1. PuCl4 [Cmmm]: r²SCAN+rVV10 unsigned on-site spin magnetic moment (Pu, w/ SOC) 3.68 Bohr magnetons, total spin magnetization with SOC 3.85 μB per formula unit
2. Co<sub>2</sub>Bi<sub>2</sub>O<sub>7</sub> [Fd-3m]: r²SCAN+U unsigned on-site spin magnetic moment (Co, w/ SOC) 0.18 Bohr magnetons, unsigned on-site spin magnetic moment (O, w/ SOC) 0.20 Bohr magnetons, total spin magnetization with SOC 1.98 μB per formula unit